DFT results

According to PBEsol on HSE06 geometries, Re on Ga's site in β-Ga2O3 (C2/m) (charge +3, spin 1/2, on the Ga site with 6 O at a mean 2.00 Å, about Cs symmetry, nucleus: Ga with 4 O at 1.81 to 1.92 Å, 3.42 Å from the atom with the most spin, mean of 2 alike) has a ⁶⁹Ga quadrupole coupling constant of 34.9 MHz and a spin density integrated over the atom's Voronoi cell of 0.009 electrons. According to r²SCAN, the S–Be complex (S$_\text{N}$–Be$_\text{Ga}$) in hexagonal GaN (charge 0, Cs symmetry, local vibrational mode: the 3rd highest of 5, mostly of atoms other than the defect's Be, in a phonon gap) (remark: its lab check passed, but had no case like this) has a harmonic frequency ω of 408 cm⁻¹ and a harmonic frequency with ³⁴S substituted for ³²S at a site 2.14 Å from the defect's Be of 400 cm⁻¹. At the r²SCAN level, cleavage through a sheet of Al on Co sites in the (111) plane of CoSi2 (Fm-3m) (fluorite-type structure, 2.05 Al per nm² or 1 per 4 primitive cells of the plane, neutral cell, cut between atomic planes 1.53 Å apart, with Si outermost on both sides) shows a traction at a rigid opening displacement of 0.25 Å of 25.8 GPa, a traction at a rigid opening displacement of 0.45 Å of 29.7 GPa, a traction at a rigid opening displacement of 0.65 Å of 27.3 GPa, a traction at a rigid opening displacement of 0.9 Å of 20.6 GPa, a traction at a rigid opening displacement of 1.4 Å of 7.06 GPa and a traction at a rigid opening displacement of 2.2 Å of 2.07 GPa. According to PBEsol on r2SCAN+rVV10 geometries, a free-standing (001) slab of polar orthorhombic (Pca21) ZrO$_2$ with 8 cation layers (c as the polar axis, each termination takes up 2 H$_2$O per cell of area 27 Å², terminations named for their as-cleaved polarity) (remark: not checked against measurements; the film left that phase as it relaxed, and what it became depends on the search; sensitive to the arrangement of H) has a vacuum-level shift on going from the negatively to the positively polarised face of 0.00 eV.